Computed values

| Crystal | Space group | System | Functional | Remark | Result |
|---|---|---|---|---|---|
| ScNiSn | Pnma | (100) surface, 9.9 Å film | HSE06 | - | density of states within about 0.2 eV of the Fermi level 0.318 states/eV per atom |
| MgNi4Ga3 | R-3m | (10-10) surface, 3.6 Å film | LDA | - | density of states within about 0.2 eV of the Fermi level 0.533 states/eV per atom |
| Zr2NbAg | - | (110) thin film, t ≈ 7 Å, outermost Ag atoms replaced with Au | HSE12s | - | density of states within about 0.2 eV of the Fermi level 1.140 states/eV per atom |
| Ba2ZnIn | Fm-3m, no. 225 | - | TASK | - | density of states within about 0.2 eV of the Fermi level 0.779 states/eV per atom; mean Fermi velocity 4.791 10⁵ m/s |
| Au2Ga5 | - | (001) film, about 10 Å thick (on the ordered crystal's own axes) | PBEsol | - | density of states within about 0.2 eV of the Fermi level 0.331 states/eV per atom |
| SnSiTe3 | P-31m, no. 162 | nanosheet, 2 layers thick | N12 | - | density of states within about 0.2 eV of the Fermi level 0.394 states/eV per atom |
| TiRh2Si (100) | I4/mmm, no. 139 | 5.9 Å thick film | PBEsol | - | density of states within about 0.2 eV of the Fermi level 0.685 states/eV per atom |
| La3Bi2Te (11-20) | P-3m1, no. 164 | 6.9 Å thick film | PBEsol | - | density of states within about 0.2 eV of the Fermi level 0.610 states/eV per atom |
| HfNbCSn | P63mc | - | r2SCAN | - | density of states within about 0.2 eV of the Fermi level 0.509 states/eV per atom |
| Ca5LaN4 | C2/m, no. 12 | - | LDA | - | density of states within about 0.2 eV of the Fermi level 0.246 states/eV per atom |
| Mg6Pd5Sn (001) | Immm, no. 71 | 13.3 Å thick film | HISS | doubtful | density of states within about 0.2 eV of the Fermi level 0.294 states/eV per atom |
| PtNiAl2 (110) | Fm-3m, no. 225 | 6.3 Å thick film | HSE06 | - | density of states within about 0.2 eV of the Fermi level 0.316 states/eV per atom |
| Co2Hf3Ge4 (010) | C2/m, no. 12 | 4.0 Å thick film | r2SCAN | - | density of states within about 0.2 eV of the Fermi level 0.650 states/eV per atom |
| tantalum(IV) telluride (TaTe2) | R3m, no. 160 | nanosheet, 2 layers thick | r²SCAN+D3(BJ) | - | density of states within about 0.2 eV of the Fermi level 0.873 states/eV per atom |
| Pd4Ag | Immm, no. 71 | - | PBEsol | - | density of states within about 0.2 eV of the Fermi level 1.704 states/eV per atom |
| Au2InSn | - | (100) thin film, thickness ≈ 8 Å, indexed as {11-20} in the underlying hexagonal cell, Bi substituted for the outermost In | BEEF-vdW | - | density of states within about 0.2 eV of the Fermi level 0.403 states/eV per atom |
| Ca3CuN2O | P4/mmm, no. 123 | - | r²SCAN+rVV10 | - | density of states within about 0.2 eV of the Fermi level 0.534 states/eV per atom |
| PtAg3 | I4/mmm, no. 139 | - | LDA | - | density of states within about 0.2 eV of the Fermi level 0.303 states/eV per atom; mean Fermi velocity 8.941 10⁵ m/s |
| TaWSi4 (110) | P4/mmm, no. 123 | 4.6 Å thick film | HSE06 | - | density of states within about 0.2 eV of the Fermi level 0.473 states/eV per atom |
| WRu12 (001) | Im-3, no. 204 | 7.1 Å thick film | HISS | - | density of states within about 0.2 eV of the Fermi level 0.798 states/eV per atom |
| Zr2In | C2/m | (001) surface, 6.9 Å film | r2SCAN | - | density of states within about 0.2 eV of the Fermi level 0.860 states/eV per atom |
| Fe3Pd5 | P4/mmm | - | r2SCAN | - | density of states within about 0.2 eV of the Fermi level 0.582 states/eV per atom; spin polarisation near the Fermi level -58.92 %; largest spin moment on one atom 3.256 μB |
| Au2ZnAl2 (100) | Pmmn, no. 59 | 10.7 Å thick film | LDA | - | density of states within about 0.2 eV of the Fermi level 0.303 states/eV per atom |
| Y3Te2S2 (001) | C2/m, no. 12 | 14.4 Å thick film | PBEsol | - | density of states within about 0.2 eV of the Fermi level 0.263 states/eV per atom |
| Ta5Fe (110) | P4/mmm, no. 123 | 9.0 Å thick film | r2SCAN | - | density of states within about 0.2 eV of the Fermi level 0.935 states/eV per atom; spin polarisation near the Fermi level -4.15 %; largest spin moment on one atom 1.755 μB |
| LaNi2GeN | Cmcm | (100) surface, 7.3 Å film | SG4 | - | density of states within about 0.2 eV of the Fermi level 0.662 states/eV per atom |
| ScAuIn | P63/mmc | (10-10) surface, 4.1 Å film | r²SCAN+D3(BJ)-ATM | - | density of states within about 0.2 eV of the Fermi level 0.592 states/eV per atom |
| PdAu2Sn4 (010) | C2/m, no. 12 | 8.3 Å thick film | r2SCAN | - | density of states within about 0.2 eV of the Fermi level 0.487 states/eV per atom |
| Zr5Rh4Cu | P4/mmm, no. 123 | - | r²SCAN+SOC | - | density of states within about 0.2 eV of the Fermi level 0.837 states/eV per atom |
| YHf4Ru5 (110) | P4/mmm, no. 123 | 4.6 Å thick film | HSE03 | - | density of states within about 0.2 eV of the Fermi level 0.738 states/eV per atom |
| Hf2Zr2CN | Cmmm | (100) surface, 11.3 Å film | r²SCAN+SOC | - | density of states within about 0.2 eV of the Fermi level 0.653 states/eV per atom |
| Hf2NiGeSi | - | (010) film, about 8 Å thick (on the ordered crystal's own axes) | SOGGA | - | density of states within about 0.2 eV of the Fermi level 0.767 states/eV per atom |